Simulation summary

With harmonic transition-state theory on r²SCAN+rVV10//rev-vdW-DF2, we obtain for the reaction Ru(C6H6)(chd)* + O* → Ru(C6H6)* + cyclo[CH(O)CH2CH2CHCHCH]* on Ru(10-15) (chd: 1,3-cyclohexadiene) (remark: the same calculation in rev-vdW-DF2 missed its lab check on barriers; only an estimate, as no saddle converged) a log₁₀(k1/s⁻¹), forward step, per site with θ = 1 for each adsorbed reactant, T = 200 °C of -9.8, a log₁₀(k1/s⁻¹), forward step, per site with θ = 1 for each adsorbed reactant, T = 300 °C of -5.6, a log₁₀(k1/s⁻¹), forward step, per site with θ = 1 for each adsorbed reactant, T = 400 °C of -2.7 and a log10 of the site-normalized backward rate constant in s⁻¹ at unit coverages, 300 °C of -11.1. With r2SCAN, we obtain for yttrium-doped wurtzite AlN (16.7% of cation sites) with dopants only in alternate basal planes (fully relaxed Al40Y8N48 supercell, single-domain) (remark: the same calculation in r2SCAN+rVV10 missed its lab check) a piezoelectric coefficient d33 of 7.6 pm/V, a piezoelectric coefficient d31 of -3.2 pm/V, a piezoelectric coefficient d15 of -4.5 pm/V and a clamped-film piezoelectric coefficient d33,f along c of 5.10 pm/V. Calculations on gaseous P4 (name: tetraphosphorus) with ωB97M-V//ωB97X-D3(BJ) yield a first vertical ionization energy of 9.52 eV. Calculations on an O vacancy with 2 N in place of 2 O beside it near the interface of amorphous HfO2 on amorphous In2O3 (2.4 Å into the amorphous In2O3 from interface 1) with TASK (remark: one site in one model; a metastable level in HSE06; the glass itself may hold the carrier; includes a wider rearrangement of the stack; the same calculation in HSE06 missed its lab check) yield an ε(+1/0) − E_VBM, a-In2O3 of 0.74 eV.